Within ωB97M-V/SMD//B3LYP-D4 with no outer waters, the aqueous [Mo(H2PO4)(H2O)5]²⁺ ion (octahedral, quartet, ligand bound by 1 phosphoryl O, protonated at phosphoryl O ×2; ligand, in any protonation state: phosphate) is found to have a Wiberg bond order from Mo to the ligand's phosphoryl O of 0.49, a smallest Wiberg bond order among the Mo–OH2 bonds of 0.34 and a maximum molybdenum–water bond order (Wiberg) of 0.38.